[LDA] GaAlAsSb (010) surface [Cm, monoclinic], 5.3 Å film: average DOS within approximately ±0.2 eV of the Fermi level = 0.320 states/eV per atom